According to PET-OMat-S (machine-learned potential), BaSrCa$_8$ (space group P4/m) has a bulk modulus of 14 GPa.